Simulation summary

With DFT-r2SCAN, we obtain for an O atom (neighbours Zn at 1.98 Å (which has 4 O), In at 2.11 Å (6 O), In at 2.14 Å (3 O), Zn at 2.22 Å (4 O); 3.5 Å from the defect) at an O vacancy holding one H (charge 0; as H on metal; the missing O was bonded to 1 In and 3 Zn; nearest metals In at 1.6 Å, Zn at 2.2 Å, Zn at 2.3 Å, Zn at 3.0 Å and In at 3.2 Å) in amorphous InGaZnO4 (remark: a learned potential made the glass; it may ionize in a larger cell; this form is never the stable one in HSE06) a local s spin magnetization inside the PAW sphere of 0.007 electrons and a p contribution to the atom's net spin in its projector augmented-wave (PAW) sphere of 0.037 electrons.